compound  case  method  remark  result
adsorbed Al(CH3)3 on Me-amd-precovered (2.5 nm⁻²) Rh(111)  1.57 nm² cell, Me-amd: N,N'-dimethylacetamidinate  rev-vdW-DF2  an adsorbed state may be short-lived  shortest bond from adsorbate Al to surface Rh 2.42 Å; shortest bond from adsorbate C to surface Rh 2.17 Å; longest Al-C bond length within the adsorbate 2.31 Å
AlI adsorbed on the Cl-precovered (6.9 nm⁻²), Al/Rh-terminated RhAl(110) surface  in-plane cell area 1.01 nm²  rev-vdW-DF2  an adsorbed state may be short-lived  shortest bond from adsorbate Al to surface Rh 2.49 Å; shortest bond from adsorbate Al to surface Al 2.92 Å; Al-I bond length within the adsorbate 2.51 Å